Computed values

- ZrTi2CuO [I4/mcm]: r2SCAN theoretical electronic band gap 0.00 eV
- Ti2ZrC3 [Immm]: LDA cell volume per atom 10.7 Å3/atom